DFT results

ωB97M-V//ωB97X-D3(BJ) run on the gas-phase dissociative ionization e⁻ + SnH2Et → SnHEt + H⁺ + 2 e⁻ (remark: not checked against measurements) finished: thermochemical threshold energy at 0 K = 15.48 eV
RPBE ΔSCF on r²SCAN+rVV10 geometries run on clean NiAl(110), Si atom (in SiH3; bonded to 3 H, and to 2 Ni of the surface) of reacted SiH3Cl (split into SiH3 (on Ni) and Cl (on Al and Ni)), coverage 1.08 per nm² (remark: its lab check passed, but had no case like this; other products may be lower) finished: core-level Si 2p3/2 binding energy (from the Fermi level, calibrated to one measured line) = 99.72 eV
PBEsol ΔSCF on r²SCAN+rVV10 geometries run on TMS-functionalized α-cristobalite SiO2(101) with 2.4 O-TMS and 2.4 OH per nm², F atom (in C4F6; bonded to C; F-C 1.38 Å; one of 3 alike) of reacted hexafluorobutadiene (turned into C5H3F6 (with CH3 from the slab, on Si)), coverage 0.61 per nm² (remark: its lab check passed, but had no case like this; one of several forms of this termination; other products may be lower) finished: core-level F 1s binding energy (from the vacuum level of the adsorbate-free surface, calibrated to one measured line) = 691.62 eV
RPBE//rev-vdW-DF2 run on the reaction cyclo[CH(SiI3)CHCHCHCH]* → cyclo[CH(SiI2)CHCHCHCH]* + I* on Si-terminated MnP-type RhSi(011) (axes b < a < c) (remark: the barrier may be too low, as DFT didn't follow the whole path) finished: activation barrier from the adsorbed reactant = 0.93 eV, energy of the transition state relative to the gas-phase reactant = 0.87 eV
LDA run on rutile TiO2 supercell (16 formula units) containing 1 oxygen vacancy and 2 Lu substituting for Ti, lowest arrangement found, stress-free, space group P1 (remark: not checked against measurements; the rutile cell can't hold a distortion that may lower it; 4f levels left out) finished: calculated band gap = 2.09 eV
HSE06 on r²SCAN geometries run on amorphous InGaZnO4 (cooled at 3 K/ps), Zn atom (bonded to 4 O; 3.81 Å from the defect) at an O vacancy holding one H (charge +1; as H on metal; the missing O was bonded to 1 In and 2 Ga; nearest metals Ga at 1.5 Å, Ga at 2.0 Å, In at 2.5 Å, In at 3.2 Å and Ga at 3.6 Å) (remark: such values missed their lab check; a learned potential made the glass; includes a lasting rearrangement of the glass; the sign means little, as η is near 1) finished: quadrupole coupling C_Q of ⁶⁷Zn = 22.9 MHz
LAK + Boltzmann transport with a constant mean free path run on LiMg2Tl [Fm-3m], r2SCAN structure (remark: the same calculation in r2SCAN missed its lab check; the lattice has imaginary phonons at 295 K in one or more functionals) finished: apparent carrier density from the size of the mean Hall coefficient at 295 K = 12.4 ×10²² cm⁻³, Hall mobility at 295 K per nm of mean free path = 0.234 cm²/(V s)
RPBE//rev-vdW-DF2 run on the reaction TaCp(CO)* → Ta(Cp)* + CO* on Al-terminated Al3Ta(110) (remark: a much lower path may exist; an earlier saddle may be higher) finished: activation barrier from the adsorbed reactant = 1.67 eV
PBE0-D3(BJ) on r²SCAN+rVV10 geometries run on hydrogenated a-SiCN containing 39 atom % H (Si36N22C28H54 supercell), reaction Si-C + H2S → Si-SH + H-C of one molecule with one Si-C bond, at one 1.92 Å bond picked for a low transition state, with the attacked Si bonded to 2 N and 2 C, and the leaving C to 1 H and 3 Si at angles of 93°, 102° and 146° to the bond (remark: not checked against measurements; the glass is a bond-switching model) finished: energy of the molecule beside the bond before it reacts (relative to the free gas and the empty glass) = -0.51 eV
HSE06 on r²SCAN geometries run on amorphous indium gallium zinc oxide with an atomic ratio of In:Ga:Zn = 2:1:1, O atom (bonded to 4 In at 2.10 to 2.28 Å), defect-free, quenched sample 4 (remark: such values missed their lab check; a learned potential made the glass) finished: quadrupole coupling C_Q of ¹⁷O = 3.92 MHz
HSE06 run on alpha-aluminium oxide [R-3c], Al vacancy paired with the H interstitial, charge 0, spin 1, about C1 symmetry, nucleus: Al with 6 O at 1.82 to 1.99 Å, 4.91 Å from the atom with the most spin (remark: the ground state is unsure; the isotropic part lacks core polarization) finished: isotropic ²⁷Al hyperfine coupling a = -11.2 MHz, axial ²⁷Al hyperfine coupling b (A∥ = a + 2b) = 0.61 MHz
ωB97M-V/SMD//B3LYP-D4 with 12 explicit outer waters run on CH4N5(1+) (solvent: water), singlet, protonated at ring N ×2; ligand, in any protonation state: 5-aminotetrazolate (remark: a structure keeps a stray imaginary mode) finished: mean total intrinsic atomic orbital charge on the outer waters = 0.27 e
r2SCAN run on O vacancy near the interface of SiO2 on Si3N4, 1.5 Å into the amorphous SiO2 from interface 1, at a site bonded to 2 Si, Fermi level at the VBM of amorphous Si3N4, against O2 molecules (remark: one site in one model; the carrier is trapped on other atoms nearby; not checked against measurements) finished: formation energy (charge +1) = 6.55 eV
HSE06 run on Au substituting for W in free-standing monolayer 2H-WS2 (remark: such values missed their lab check) finished: transition level above valence band (-1/-2) = 2.74 eV, transition level below conduction band (-1/-2) = -0.37 eV, transition level relative to the vacuum level (-1/-2) = -3.38 eV
CCSD(T)//ωB97X-D3(BJ) run on formation of the TiCl(NH2)2⁺/NH2⁻ ion pair in electron collisions with free TiCl(NH2)3 molecules (remark: not checked against measurements; some of this molecule's thresholds have a large triples correction) finished: thermochemical threshold energy at 0 K = 10.19 eV
HISS run on O3≡Si• dangling bond near the SiO2/Si(001) interface, 3.1 Å into the amorphous SiO2 from interface 1 (remark: one site in one model; the same calculation in HSE06 missed its lab check) finished: transition level above valence band of Si (+1/0) = 0.43 eV
HSE06-D3(BJ)//r²SCAN+rVV10 run on clean Ge(001)-2x1, reaction Ge2H6(g) → Ge2H5* + H* (dissociative adsorption) at neighbouring atoms of two dimers in one row (bare Ge and bare Ge), 2.56 nm² cell (remark: r2SCAN+rVV10 missed its lab check on barriers) finished: activation barrier (from the adsorbed state) = 0.63 eV, transition-state energy (relative to the separated reactants) = -0.16 eV, reverse barrier = 1.63 eV, overall barrier (largest rise from any state to a later one) = 0.63 eV
ωB97M-V//ωB97X-D3(BJ) run on the gas-phase dissociative ionization e⁻ + AlMe(SH) → Al(SH)⁺ + CH3 + 2 e⁻ (remark: not checked against measurements) finished: thermochemical threshold energy at 0 K = 10.15 eV
transition-state theory on ωB97M-V//r²SCAN+rVV10 run on silicon (100) surface, 2×1 dimer reconstruction, with one hydrogen atom on each dimer atom, reaction Si-H* + HfCpCl3 → Si-Cl* + HfH(C5H5)Cl2 (HfCpCl3 = trichloro(cyclopentadienyl)hafnium), 1.18 nm² cell, gas at 10 Pa (remark: not checked against measurements) finished: log10 of the rate constant of desorption of the gaseous product in s⁻¹ (250 °C) = 12.3
PBEsol run on Ruddlesden-Popper Sr2TiO4 with 2 La for Sr and 2 Na for Sr in 4 formula units, lowest arrangement found, stress-free, space group Cmm2 (remark: not checked against measurements) finished: lowest zone-center optical phonon (28-atom cell, no LO-TO splitting) = 68 cm-1, highest zone-center optical phonon (28-atom cell, no LO-TO splitting) = 833 cm-1
LDA run on 180°-twisted (antiparallel) ZrSe2 bilayer whose stacking slides from AbC AcB to AbC BaC, at +2% biaxial strain, sites lettered from the bottom, anions in capitals (remark: not checked against measurements) finished: lattice constant (fixed at the lone layer's with this strain) = 3.783 Å, change in the electrostatic potential step (vacuum above minus below) = -190.0 mV, switchable 2D polarization (half the magnitude of the change in the vertical dipole per area) = 0.841 pC/m, sliding barrier = 12.37 meV per unit cell, sliding barrier per area = 0.998 meV/Å², peak interlayer shear stress = 232 MPa
rev-vdW-DF2 run on SiBr2I adsorbed on Si-terminated NbSi2(10-12) (remark: this method missed its lab check) finished: formation energy (against HBr(g), SiH4(g), HI(g) and H2(g)) = -3.59 eV
r2SCAN run on amorphous indium gallium zinc oxide with an atomic ratio of In:Ga:Zn = 1:1:4, Zn atom (bonded to 4 O; 3.23 Å from the defect) at an O vacancy (charge +2; the missing O was bonded to 1 In, 1 Ga and 2 Zn; nearest metals Ga at 2.0 Å, Zn at 2.1 Å, Zn at 2.6 Å, In at 2.7 Å and Zn at 3.2 Å) (remark: such values missed their lab check; a learned potential made the glass; includes a lasting rearrangement of the glass) finished: quadrupole coupling C_Q of ⁶⁷Zn = -17.7 MHz, field-gradient asymmetry η = 0.79
r2SCAN run on Ga-Zn-O in the amorphous phase (Ga:Zn at. ratio 1:2), Ga atom (bonded to 4 O; 2.95 Å from the defect) at an O vacancy (charge 0; the missing O was bonded to 4 Zn; nearest metals Zn at 1.5 Å, Zn at 1.5 Å, Zn at 1.8 Å, Ga at 2.9 Å and Zn at 3.0 Å) (remark: not checked against measurements; a learned potential made the glass; with the core hole its sign may differ) finished: initial-state Ga 1s binding-energy shift (relative to its element's mean in the defect-free film) = -0.75 eV, initial-state Ga 1s binding-energy shift (relative to the same atom without the defect) = -0.40 eV
PW6B95-D3(BJ) on a saddle from the learned potential OrbMol-v2 run on gas-phase ligand exchange Rh(Me-amd)(CO)2 + AlH3 → RhH(CO)2 + AlH2(Me-amd), Me-amd: N,N'-dimethylacetamidinate (remark: not checked against measurements; DFT didn't confirm this saddle) finished: transition-state electronic energy relative to the separated reactants (singlet path, step 2 of 2) = -180.4 kJ/mol
PBEsol run on monoclinic zirconium oxide [P21/c], B interstitial, in the lowest form on its migration path (remark: a rival form or path lies close; not checked against measurements) finished: lowest principal value of the elastic dipole (positive if it expands the crystal) (charge +3, Fermi level at the valence band top) = -5.1 eV, middle principal value of the elastic dipole (positive if it expands the crystal) (charge +3, Fermi level at the valence band top) = 10.8 eV, highest principal value of the elastic dipole (positive if it expands the crystal) (charge +3, Fermi level at the valence band top) = 16.2 eV
optB88-vdW//r²SCAN+rVV10 run on Mo(110) (clean surface), HfCl4 adsorbed on a full inhibitor layer of acetic acid (bound by AcOH → C2H3O* + O* + ½ H2; 3.9 per nm²), less one molecule per cell,, 1.54 nm² cell (remark: not checked against measurements) finished: molecular adsorption energy (negative if bound) = -2.31 eV
harmonic transition-state theory on RPBE//rev-vdW-DF2 run on surface step SiI2OC(CH3)(CHC(CH3)(O))* → acac* + SiI2* on the Co/Si-terminated CoSi(100) surface, acac: acetylacetonate (remark: the barrier may be too low, as DFT didn't follow the whole path) finished: log10 of the backward rate constant in s⁻¹ (300 °C, per site at unit coverages) = 5.7
r²SCAN+rVV10//rev-vdW-DF2 run on elementary step CH3C(O)CHC(CH2)O* + O* → CH2C(O)CHC(CH2)O* + OH* on Ni(111) (remark: not checked against measurements) finished: reaction energy (each species adsorbed separately) = 0.02 eV
ωB97X-D3(BJ) run on gaseous LaCl2Br, name: bromodichlorolanthanum finished: zero-point energy = 0.066 eV
HSE06 run on tetragonal (P42/nmc) HfO2 with La on 6.25% of the cation sites, Si on 3.12% of the cation sites and compensating vacancies on 1.56% of the O sites, stress-free, one quasi-random Hf29La2SiO63 cell (remark: not checked against measurements; the tetragonal cell is distorted, and is tetragonal only on average) finished: calculated band gap (counting any defect levels) = 6.08 eV
r²SCAN-D4//ωB97X-D3(BJ) run on the gas-phase dissociation CS → C + S (remark: not checked against measurements) finished: bond dissociation energy at 0 K = 7.22 eV